Re (P63/mmc), in shear on (0001) along [2-1-10], other stresses relaxed | r2SCAN meta-GGA (remark: in r2SCAN the structure is unstable, or nearly so, even before it's strained) | shortest Re-Re distance (among the unstrained crystal's neighbours, at the highest stress): 2.63 Å | longest Re-Re distance (among the unstrained crystal's neighbours, at the highest stress): 2.91 Å